Q: What does HSE06 on r²SCAN geometries give for an O atom (bonded to 3 Ga; 2.28 Å from the defect) at an O vacancy holding two H (charge +2; as one H on metal and a hydroxyl; the missing O was bonded to 2 In and 2 Ga; nearest metals Ga at 1.9 Å, Ga at 2.4 Å, In at 2.5 Å, In at 3.0 Å and In at 3.4 Å) in amorphous In-Ga-Zn-O (In:Ga:Zn = 2:3:1) (remark: such values missed their lab check; a learned potential made the glass)?
A: The C_Q(¹⁷O) is 4.05 MHz.

Q: What does LAK on r²SCAN geometries give for an O atom (bonded to 3 Ga; 3.08 Å from the defect) at interstitial H (charge +1; as a hydroxyl; nearest metals Ga at 2.4 Å, Ga at 2.4 Å, Ga at 2.8 Å, Zn at 2.9 Å and Ga at 3.0 Å) in amorphous Ga-Zn-O with Ga:Zn = 5:1 (remark: such values missed their lab check; a learned potential made the glass)?
A: The C_Q(¹⁷O) is 5.33 MHz.

Task: estimate the r²SCAN result for an O atom (bonded to 4 In; 2.65 Å from the defect) at interstitial H (charge -1; as H on metal; nearest metals In at 1.7 Å, Zn at 1.8 Å, In at 2.1 Å, In at 3.3 Å and In at 3.4 Å) in amorphous In-Zn oxide (In:Zn = 2:1) (remark: such values missed their lab check; a learned potential made the glass; usually not the lowest form at this charge).
Answer: C_Q(¹⁷O) -2.11 MHz and quadrupolar asymmetry parameter ηQ 0.87

Task: estimate the r²SCAN result for an O atom (bonded to 3 Ga; 3.51 Å from the defect) at an O vacancy (charge 0; the missing O was bonded to 2 Ga and 1 Zn; nearest metals Ga at 1.4 Å, Ga at 1.7 Å, Zn at 2.3 Å, Ga at 3.1 Å and Ga at 3.1 Å) in amorphous Ga-Zn-O with Ga:Zn = 2:1 (remark: such values missed their lab check; a learned potential made the glass).
Answer: C_Q(¹⁷O) 5.63 MHz and quadrupolar asymmetry parameter ηQ 0.38